When rhombohedral BiAlO3 in R3c is calculated with r²SCAN, the mh* (Fröhlich model) is 2.2 m₀ and the electron Fröhlich mass is 0.39 m₀.
We ran r²SCAN on chalcopyrite-type zinc tin diphosphide and found that its mh* (Fröhlich model) is 0.45 m₀ and its electron Fröhlich mass is 0.10 m₀.
When Si2ON2 in Cmc21 is calculated with r²SCAN, the mh* (Fröhlich model) is 3.1 m₀ and the electron Fröhlich mass is 0.47 m₀.
When GaAlSb2 in R3m is calculated with r²SCAN, the mh* (Fröhlich model) is 0.35 m₀ and the electron Fröhlich mass is 0.065 m₀.
When CuAu-ordered Ga2AsP in P-4m2 is calculated with r²SCAN, the mh* (Fröhlich model) is 0.39 m₀ and the electron Fröhlich mass is 0.36 m₀.
We ran r²SCAN on 2H-tungsten(IV) sulfide in P63/mmc and found that its mh* (Fröhlich model) is 0.67 m₀ and its electron Fröhlich mass is 0.55 m₀.
We ran r²SCAN on BN in F-43m and found that its mh* (Fröhlich model) is 0.77 m₀ and its electron Fröhlich mass is 0.40 m₀.
When hexagonal cadmium monosulfide is calculated with r²SCAN, the mh* (Fröhlich model) is 0.86 m₀ and the electron Fröhlich mass is 0.16 m₀.
We ran r²SCAN on MgAl2GeN4 in I-42m and found that its mh* (Fröhlich model) is 2.7 m₀ and its electron Fröhlich mass is 0.35 m₀.
When monoclinic dibarium titanate is calculated with r²SCAN, the mh* (Fröhlich model) is 2.9 m₀ and the electron Fröhlich mass is 1.0 m₀.
When CuBe2GaTe4 in I-42m is calculated with r²SCAN, the mh* (Fröhlich model) is 0.40 m₀ and the electron Fröhlich mass is 0.35 m₀.
When monoclinic indium orthotantalate is calculated with r²SCAN, the mh* (Fröhlich model) is 2.3 m₀ and the electron Fröhlich mass is 1.2 m₀.
We ran r²SCAN on sodalite-type C4A3 and found that its mh* (Fröhlich model) is 18 m₀ and its electron Fröhlich mass is 0.48 m₀.
When TiRhBi in F-43m is calculated with r²SCAN, the mh* (Fröhlich model) is 0.94 m₀ and the electron Fröhlich mass is 0.76 m₀.
When Sc4C3 in I-43d is calculated with r²SCAN, the mh* (Fröhlich model) is 0.20 m₀ and the electron Fröhlich mass is 0.35 m₀.
We ran r²SCAN on Hf3SnO8 in P2 and found that its mh* (Fröhlich model) is 4.6 m₀ and its electron Fröhlich mass is 1.2 m₀.